{"compound": "Cu", "space_group": "Fm-3m, #225", "system": "cleavage through a sheet of interstitial H in the (111) plane, Γ_H = 18.09 nm⁻² (1 per primitive 2D cell), cell charge q = 0, cleaved between atomic planes spaced by 2.06 Å", "method": "PBEsol on rescaled r2SCAN geometries", "segregation energy per H atom from the bulk to the relaxed fracture surface (negative for an embrittler) [eV]": -0.57, "relative change in relaxed cleavage energy compared with the pristine crystal [%]": -50.8}
{"compound": "Al", "space_group": "Fm-3m", "system": "cleavage through a sheet of interstitial H in the (111) plane, 29.04 H per nm² or 2 per primitive cell of the plane, neutral cell, cut between atomic planes 2.30 Å apart", "method": "RPBE on rescaled r2SCAN geometries", "remark": "the guests by themselves already part the crystal", "segregation energy per H atom from the bulk to the relaxed fracture surface (negative for an embrittler) [eV]": -0.61, "relative change in relaxed cleavage energy compared with the pristine crystal [%]": -180.3}
{"compound": "C", "space_group": "Fd-3m, #227", "system": "cleavage through a sheet of interstitial H in the (111) plane, Γ_H = 18.24 nm⁻² (1 per primitive 2D cell), cell charge q = 0, cleaved between atomic planes spaced by 1.54 Å", "method": "HSE06 on r2SCAN geometries", "remark": "not checked against measurements; the guests by themselves already part the crystal", "segregation energy per H atom from the bulk to the relaxed fracture surface (negative for an embrittler) [eV]": -3.61, "relative change in relaxed cleavage energy compared with the pristine crystal [%]": -99.2, "relaxed work of separation W_sep (both surfaces combined) [J m⁻²]": 0.086}
{"compound": "Si", "space_group": "Fd-3m, #227", "system": "cleavage through a sheet of interstitial H in the (111) plane, H areal density 3.9 nm⁻², i.e. 1 per 2 in-plane primitive cells, uncharged cell, interlayer spacing 2.36 Å at the cut", "method": "HSE06 on r2SCAN geometries", "remark": "not checked against measurements; may depend on the slab's thickness; less certain, as the guest may lift the face's reconstruction", "segregation energy per H atom from the bulk to the relaxed fracture surface (negative for an embrittler) [eV]": -2.83, "relative change in relaxed cleavage energy compared with the pristine crystal [%]": -57.7, "relaxed work of separation W_sep (both surfaces combined) [J m⁻²]": 1.293}
{"compound": "Ge", "space_group": "Fd-3m, #227", "system": "cleavage through a sheet of interstitial H in the (111) plane, Γ_H = 7.16 nm⁻² (1 per primitive 2D cell), cell charge q = 0, cleaved between atomic planes spaced by 2.46 Å", "method": "HSE06 on r2SCAN geometries", "remark": "not checked against measurements; the guests' form in the crystal is probably only metastable", "segregation energy per H atom from the bulk to the relaxed fracture surface (negative for an embrittler) [eV]": -2.15, "relative change in relaxed cleavage energy compared with the pristine crystal [%]": -99.0, "relaxed work of separation W_sep (both surfaces combined) [J m⁻²]": 0.026}
{"compound": "Si3N4", "space_group": "P63/m", "system": "cleavage through a sheet of interstitial H in the (10-10) plane, β-Si3N4-type structure, 9.06 H per nm² or 2 per primitive cell of the plane, neutral cell, cut between atomic planes 1.24 Å apart, with Si outermost on both sides", "method": "r2SCAN+rVV10 on r2SCAN geometries", "remark": "not checked against measurements; may depend on the slab's thickness", "segregation energy per H atom from the bulk to the relaxed fracture surface (negative for an embrittler) [eV]": -2.77, "relative change in relaxed cleavage energy compared with the pristine crystal [%]": -76.2, "relaxed work of separation W_sep (both surfaces combined) [J m⁻²]": 1.259}
{"compound": "Ru", "space_group": "P63/mmc, #194", "system": "cleavage through a sheet of interstitial H in the (0001) plane, Γ_H = 31.58 nm⁻² (2 per primitive 2D cell), cell charge q = 0, cleaved between atomic planes spaced by 2.13 Å", "method": "PBEsol on rescaled r2SCAN geometries", "segregation energy per H atom from the bulk to the relaxed fracture surface (negative for an embrittler) [eV]": -0.91, "relative change in relaxed cleavage energy compared with the pristine crystal [%]": -77.2}
{"compound": "Ir", "space_group": "Fm-3m, #225", "system": "cleavage through a sheet of interstitial H in the (111) plane, H areal density 3.91 nm⁻², i.e. 1 per 4 in-plane primitive cells, uncharged cell, interlayer spacing 2.22 Å at the cut", "method": "r2SCAN+rVV10 on r2SCAN geometries", "segregation energy per H atom from the bulk to the relaxed fracture surface (negative for an embrittler) [eV]": -1.65, "relative change in relaxed cleavage energy compared with the pristine crystal [%]": -17.6}
{"compound": "Co", "space_group": "P63/mmc, #194", "system": "cleavage through a sheet of interstitial H in the (0001) plane, H areal density 9.56 nm⁻², i.e. 1 per 2 in-plane primitive cells, uncharged cell, interlayer spacing 1.98 Å at the cut", "method": "RPBE on rescaled PBEsol geometries", "segregation energy per H atom from the bulk to the relaxed fracture surface (negative for an embrittler) [eV]": -0.61, "relative change in relaxed cleavage energy compared with the pristine crystal [%]": -23.6}
{"compound": "Rh", "space_group": "Fm-3m, #225", "system": "cleavage through a sheet of interstitial H in the (111) plane, H areal density 4.0 nm⁻², i.e. 1 per 4 in-plane primitive cells, uncharged cell, interlayer spacing 2.19 Å at the cut", "method": "PBEsol on rescaled r2SCAN geometries", "remark": "may be of another magnetic state", "segregation energy per H atom from the bulk to the relaxed fracture surface (negative for an embrittler) [eV]": -0.80, "relative change in relaxed cleavage energy compared with the pristine crystal [%]": -10.5}